| formula | space group | case | functional | remark | result |
|---|---|---|---|---|---|
| β-Ga2O3 | C2/m | Li on Ga's site next to interstitial H, charge +1, spin 1, on the Ga site with 4 O at a mean 1.84 Å, about Cs symmetry, nucleus: Ga with 4 O at 1.82 to 1.89 Å, 1.89 Å from the atom with the most spin, mean of 2 alike | HSE06 hybrid DFT | the sign means little, as η is near 1 | quadrupole coupling eQVzz/h of ⁶⁹Ga 23.5 MHz; field-gradient asymmetry η 0.95 |
| reaction Mo((CH3)3CN)2(N(CH3)2)* → Mo((CH3)3CN)2* + N(CH3)2* on Si-terminated Mo5Si3(110) | - | - | harmonic transition-state theory on r2SCAN+rVV10//rev-vdW-DF2 | the same calculation in rev-vdW-DF2 missed its lab check on barriers | log10 of the forward rate constant in s⁻¹ (200 °C) 11.5; log10 of the forward rate constant in s⁻¹ (300 °C) 11.9; log10 of the forward rate constant in s⁻¹ (400 °C) 12.1; log10 of the backward rate constant in s⁻¹ (300 °C, per site at unit coverages) -1.8 |
| amorphous In-Ga-Zn-O (In:Ga:Zn = 2:1:1) | - | In atom (bonded to 5 O; to 6 O without the defect; 2.62 Å from the defect) at an O vacancy (charge 0; the missing O was bonded to 1 In and 2 Ga; nearest metals Ga at 1.1 Å, Ga at 1.7 Å, In at 2.6 Å, In at 3.0 Å and Zn at 3.3 Å) | HSE06 on r2SCAN geometries | such values missed their lab check, which had only other elements; a learned potential made the glass | quadrupole coupling C_Q of ¹¹⁵In -295 MHz |
| CO(ads) on (Al,Rh)-terminated RhAl(110) with Al(CH3)(ads) already present at 5.9 nm⁻² | - | 1.01 nm² cell | optB88-vdW//rev-vdW-DF2 | the same calculation in rev-vdW-DF2 missed its lab check on clean surfaces; the layer rearranges into a higher form than its reference, and a lower one may exist | adsorption energy (negative if bound) -0.93 eV; change in adsorption energy from the clean surface (positive if weaker) 0.88 eV |
| tungsten disilicide (WSi2) | I4/mmm | vanadium-for-Si substitution, rich limits set by the pure elements or spontaneous vacancies, ignoring other compounds | r2SCAN meta-GGA | not checked against measurements; may not be converged with the cell's size | solution energy (W-rich, V from bulk V) 1.35 eV; solution energy (Si-rich, V from bulk V) 1.82 eV |
| IGZO (InGaZnO4) | P2/m | V_{O}-Zn_{Ga}, Ga and Zn ordered in rows, charge 0, spin 1/2, on the O site with 2 Ga and 2 Zn at a mean 1.99 Å, about Cs symmetry, nucleus: O with 1 Zn at 1.97 Å and 3 In at 2.17 to 2.18 Å, 1.97 Å from the atom with the most spin, mean of 2 alike | r2SCAN on HSE06 geometries | this charge is never the stable one; in a test radical the isotropic part was over 25% off the all-electron value | isotropic ¹⁷O hyperfine coupling a -47.0 MHz; axial ¹⁷O hyperfine coupling b (A∥ = a + 2b) -5.05 MHz |
| ZnO(10-10) (wurtzite), fluorinated, 11.9 F per square nanometre | - | surface F atom (bonded to Si of the adsorbate; 0.1 Å above the adsorbate-free surface's top heavy atom) beside reacted SiH2Cl2 (split into ClFH2Si (with F from the slab, with no bond to the surface) and Cl (on Zn)), coverage 0.75 per nm² | PBEsol ΔSCF on r2SCAN+rVV10 geometries | its lab check passed, but had no case like this; the surface is metastable, as it has a lower form; other products may be lower | core-level F 1s binding energy (from the vacuum level of the adsorbate-free surface, calibrated to one measured line) 692.76 eV |
| GeSe2 (amorphous) | - | reaction Se-Se + HBr → Se-Br + H-Se of one molecule with one Se-Se bond, at one 2.34 Å bond picked as typical, with the attacked Se bonded to 1 Se and 1 Ge, and the leaving Se to 1 Se and 1 Ge at an angle of 102° to the bond | r2SCAN on r2SCAN+rVV10 geometries | the same calculation in r2SCAN+rVV10 missed its lab check on reaction energies; a learned potential made the glass; the attacked bond doesn't fully break | reaction energy (from the free gas and the empty glass, negative if favourable) 0.63 eV |
| single aluminum adatom at an A-type step, with its square microfacet, on Zr(0001) | - | - | transition-state theory on r2SCAN+rVV10 with PBEsol's prefactor | this method missed its lab check on barriers; the slab's magnetism may be an artefact | rate per path of hopping on the terrace (25 °C) 7e+09 s⁻¹; rate per path of hopping on the terrace (100 °C) 2.5e+10 s⁻¹; rate per path of hopping on the terrace (250 °C) 1e+11 s⁻¹ |
| amorphous ternary oxide containing gallium and zinc in a mole ratio of 2 to 1 | - | O atom (of a hydroxyl; neighbours Ga at 1.91 Å (which has 5 O), Zn at 1.94 Å (4 O); H at 0.975 Å; 0.97 Å from the defect) at interstitial H (charge +1; as a hydroxyl; nearest metals Zn at 2.3 Å, Ga at 2.4 Å, Ga at 2.9 Å, Zn at 3.0 Å and Ga at 3.1 Å) | r2SCAN meta-GGA | such values missed their lab check; a learned potential made the glass; includes a lasting rearrangement of the glass | quadrupole coupling C_Q of ¹⁷O 7.26 MHz; field-gradient asymmetry η 0.67 |
| ruthenium dioxide (RuO2) | P42/mnm | (100) cleavage, rutile-type structure, cut between atomic planes 0.50 Å apart, with O outermost on both sides | r2SCAN meta-GGA | alternating moments, which are left out, would lower it | traction (at a rigid opening of 1.4 Å) 12.6 GPa; traction (at a rigid opening of 1.9 Å) 5.34 GPa; traction (at a rigid opening of 2.6 Å) 1.69 GPa; traction (at a rigid opening of 3.6 Å) 0.34 GPa |
| bare Mo(110) | - | band of the C-C stretch of CH3 bonded to C (mixed with the bend of CH bonded to two C and O; rock of CH3 bonded to C; the higher in wavenumber of 2 such; one mode per cell) at the reacting site after the step AlMe2(OiPr) → AlMe(OiPr)* + Me*, 1.1 nm² cell | r2SCAN+rVV10 | such values missed their lab check in r2SCAN+rVV10; the product may have lower forms | harmonic wavenumber 1148 cm-1; harmonic wavenumber with D in place of H 888 cm-1 |
| on-surface step C6H6* → CHCHCHCHCHCH* at Pt(111) | - | - | optB88-vdW//rev-vdW-DF2 | not checked against measurements | reaction energy (each species adsorbed separately) 1.06 eV |
| V_N with F added near the fully strained Al0.25Ga0.75N/GaN(0001) interface | - | 1.0 Å into the Al0.25Ga0.75N from interface 1, the Ga face, (0001), of GaN against Al0.25Ga0.75N | HSE06 hybrid DFT | one site in one model; not checked against measurements | passivation reaction energy (negative if exothermic) exchanging atoms with F2 molecules (Fermi level at mid-gap of GaN) -4.24 eV; passivation reaction energy (negative if exothermic) from HF, releasing 1/2 H2 (Fermi level at mid-gap of GaN) -1.33 eV |
| surface reaction CH3OH_ads → CH3_ads + OH_ads on Ir(111) with an O precoverage of 9.7 × 10¹⁴ atoms/cm² | - | 1.03 nm² cell | optB88-vdW//rev-vdW-DF2 | the same calculation in rev-vdW-DF2 missed its lab check on clean surfaces' barriers; the layer rearranges into a higher form than its reference, and a lower one may exist; the barrier may be too high, as the path starts above the reactants' lowest state; the search may have missed a lower arrangement of the layer | activation barrier from the adsorbed reactant 2.30 eV; reverse activation barrier from the separately adsorbed products 1.56 eV |
| α-cristobalite SiO2(101) slab bearing 4.9 single silanols (≡Si-OH) per square nanometer of surface | - | band of the antisymmetric Mo-Cl stretch of Cl bonded to Mo (one mode per cell) at the reacting site before the step O-MoCl4* + H2S → O-MoCl3(SH)* + HCl (earlier: MoCl5 binds at O-H and loses Cl as HCl), 1.6 nm² cell | DFT (PBEsol) | not checked against measurements | infrared intensity (per cell, field normal to the surface) 0.8 km/mol |
| zirconium nitride (ZrN) | Fm-3m | in shear on (001) along [100], other stresses relaxed | r2SCAN meta-GGA | - | distance between the Zr-N neighbours that the load stretches most (at 17.5% shear strain) 2.350 Å; distance between the Zr-N neighbours that the load stretches most (at 21% shear strain) 2.382 Å; distance between the Zr-N neighbours that the load stretches most (at 24.5% shear strain) 2.423 Å; distance between the Zr-N neighbours that the load stretches most (at 28% shear strain) 2.478 Å; distance between the Zr-N neighbours that the load stretches most (at 30.4% shear strain) 2.526 Å; distance between the Zr-N neighbours that the load stretches most (at 31.5% shear strain) 2.553 Å |
| zinc-blende GaAs | F-43m | S on As's site next to a vacancy of Ga, charge -1, spin 1/2, about Cs symmetry, nucleus: S with 3 Ga at 2.37 Å, part of the defect, 3.93 Å from the atom with the most spin | HSE06 hybrid DFT | - | quadrupole coupling eQVzz/h of ³³S 19.9 MHz; field-gradient asymmetry η 0.05; net spin on the atom (in its Voronoi cell) 0.004 electrons; net p spin on the atom (in its PAW sphere) 0.002 electrons |
| Ta on Ru's site in amorphous Ru50Ti50 | - | mean over sites | r2SCAN meta-GGA | a learned potential made the glass | Bader charge of Ta 0.16 e; Bader volume of Ta 18.3 Å³; magnetic moment of Ta 0 μB; distance from Ta to its nearest atom 2.52 Å |
| antipolar o-HfO2 (Pbca) with 6.25% Ba cation substitution compensated by 3.12% vacancies on the O sublattice | - | clamped to the polar phase's (111) plane at 0% biaxial strain, in its own lowest orientation, one quasi-random Hf30Ba2O62 cell | HSE06 on r2SCAN+rVV10 geometries | not checked against measurements | calculated band gap (counting any defect levels) 5.74 eV |
| monoclinic hafnium oxide | P21/c | Te_{O}, charge -1, spin 1/2, on the O site with 3 Hf at a mean 2.08 Å, about C1 symmetry, nucleus: Hf with 7 O at 2.05 to 2.28 Å, 5.45 Å from the atom with the most spin | DD-PBE0 on HSE06 geometries | - | net spin on the atom (in its Voronoi cell) 0.005 electrons |
| cubic Y2O3 | Ia-3 | Fe on Y's site, on the Y site with 6 O neighbours at a mean 2.28 Å, net spin 5 μB at charge 0 and 4 μB at charge -1 | DD-r2SCAN | such values missed their lab check | relaxation energy (charge 0, from the geometry of charge -1) 1.33 eV; Huang Rhys factor (charge 0, from the geometry of charge -1) 24; effective phonon energy (charge 0, along the 0/-1 configuration coordinate) 51 meV; relaxation energy (charge -1, from the geometry of charge 0) 1.31 eV; Huang Rhys factor (charge -1, from the geometry of charge 0) 26; effective phonon energy (charge -1, along the 0/-1 configuration coordinate) 45 meV |
| amorphous In-Ga-Zn oxide (In:Ga:Zn = 1:3:2) | - | Ga atom (bonded to 4 O; 2.50 Å from the defect) at interstitial H (charge -1; as H on metal; nearest metals Ga at 1.8 Å, In at 2.1 Å, Ga at 2.5 Å, Zn at 2.6 Å and Ga at 2.6 Å) | HSE06 on r2SCAN geometries | such values missed their lab check; a learned potential made the glass; usually not the lowest form at this charge; the sign means little, as η is near 1 | quadrupole coupling C_Q of ⁷¹Ga -14.9 MHz |
| amorphous ternary oxide containing indium and zinc in a mole ratio of 1 to 1 | - | Zn atom (bonded to 4 O at 1.92 to 2.04 Å), defect-free, quenched sample 5 | LAK on r2SCAN geometries | such values missed their lab check; a learned potential made the glass | quadrupole coupling C_Q of ⁶⁷Zn 21.7 MHz |